Simulation summary

* I-precovered Mo(110) (6.2 I per nm²) with adsorbed MoF, surface cell area 1.12 nm²: rev-vdW-DF2 (remark: this method missed its lab check on clean surfaces) ΔE<sub>f</sub> (vs. Mo(s), HF(g), H<sub>2</sub>(g)) 0.23 eV, ΔE<sub>ads</sub> relative to the clean surface (positive = weaker adsorption) 0.57 eV
* cyclo[C(CC)CCC(CH<sub>2</sub>)CHCH](ads) on Ru(10-15): rev-vdW-DF2 (remark: this method missed its lab check) energy of formation from CH<sub>4</sub>(g) and H<sub>2</sub>(g) 8.05 eV
* cyclo[C(CH<sub>3</sub>)(NCH<sub>3</sub>)N(CH<sub>3</sub>)Si](ads) on Ir(111): r²SCAN+rVV10//rev-vdW-DF2 (remark: the same calculation in rev-vdW-DF2 missed its lab check) formation energy with CH<sub>4</sub>(g), NH<sub>3</sub>(g), SiH<sub>4</sub>(g) and H<sub>2</sub>(g) as reference species 1.73 eV
* N<sub>2</sub> as a molecular interstitial in an amorphous InGaZnO<sub>4</sub> model obtained by cooling at 270 K ps⁻¹, mean of sites neighboring voids, ε<sub>F</sub> at the CBM, chemical potential set by N<sub>2</sub> gas: DD-PBE0 (remark: a learned potential made the glass; not checked against measurements; without dispersion) energy of formation for charge state 0 0.80 eV
* atomic Rh adsorbed on Rh(111) precovered with 7.9 CO per nm², surface cell area 1.01 nm²: RPBE//rev-vdW-DF2 (remark: the same calculation in rev-vdW-DF2 missed its lab check on clean surfaces) formation energy relative to the Rh bulk phase 1.58 eV, ΔE<sub>ads</sub> relative to the clean surface (positive = weaker adsorption) 0.22 eV